First-principles data

Formula	Case	Functional	Remark	Result
substitutional W on the Sc site at the Σ5 (310)[001] symmetric tilt grain boundary in L1₂-ordered Al$_{3}$Sc	areal solute density 1/1.06 nm⁻²	RPBE	not checked against measurements	segregation energy from a substitutional site in bulk Al3Sc (negative if bound) (most stable site) -0.71 eV
Al-site Sc at the commensurate Al$_{3}$Sc(111)/TiN(111) heterointerface, Ti-terminated on the TiN side	antisite on the Al sublattice at 1.1 Å from the interfacial plane, 0.87 nm² per antisite, 1:4 supercell matching, rotation 0°, in-plane strain in TiN of -3.4% and -3.4%	r2SCAN	not checked against measurements; an idealized interface, with no sites tried inside the TiN	segregation energy from a substitutional site in bulk Al3Sc (negative if bound) 0.24 eV